DFT results

HSE06 predicts that Hf1 N2 O1 Zr1 in I4mm has a computed bandgap energy of 2.84 eV. HSE06 predicts that PmBi2PuO8 in C2/m (remark: 4f levels left out) has a computed bandgap energy of 2.07 eV. HSE06 gives Na5Ce3O8 in R-3m a computed bandgap energy of 0.33 eV. HSE06 predicts that Sr₃Al₂Sb₄ (strontium aluminum antimonide) in C2/m has a computed bandgap energy of 0.00 eV. HSE06 gives Na₆MnTe₄ (sodium manganese telluride) in P6₃mc a computed bandgap energy of 2.60 eV. r²SCAN+rVV10 gives Mg₃BiSb (magnesium bismuth antimonide) in P2₁/m a computed bandgap energy of 0.56 eV. HSE06 gives Co2 Cs1 O18 P6 in C2/m a computed bandgap energy of 0.00 eV. HSE06 predicts that Cs₂NaGa₃F₁₂ (cesium sodium gallium fluoride) in R-3m has a computed bandgap energy of 8.03 eV. r²SCAN gives Ti5Ga3 in I4/mcm a computed bandgap energy of 0.00 eV. HSE06 gives Cd2 H2 Mg2 O5 in P-3m1 a computed bandgap energy of 2.75 eV. HSE06 gives Rb₂ZnI₄ (rubidium tetraiodozincate) in P2₁/m a computed bandgap energy of 4.16 eV. r²SCAN gives intermetallic Ba₆RhZn₂ in P2₁/c a computed bandgap energy of 0.00 eV.